Simulation summary

Q: What does PBE+D3(BJ) give for sulfur-site chlorine (site 2 of 6) in Mo3 S6 Se2 Ta1 (space group Pm, #6) (1 out of 12)?
A: The ΔE_sub is -0.38 eV.